Q: What does r2SCAN give for a Ga atom (neighbours O at 1.82, 1.84 and 1.84 Å; H at 1.62 Å; nearest metal Zn at 2.71 Å; 1.62 Å from the defect) at an O vacancy holding one H (charge 0; as H on metal; the missing O was bonded to 1 In, 1 Ga and 1 Zn; nearest metals In at 1.8 Å, Zn at 2.0 Å, Ga at 2.3 Å, In at 3.7 Å and Zn at 4.1 Å) in amorphous InGaZnO4 of low density (4.75 g/cm³) (remark: a learned potential made the glass; this form is never the stable one in HSE06)?
A: The s-projected atomic spin population (PAW sphere) is 0.030 electrons, the p component of the local spin magnetization in the PAW sphere is 0.049 electrons and the net spin of d character in the atom's projector augmented-wave sphere is 0.007 electrons.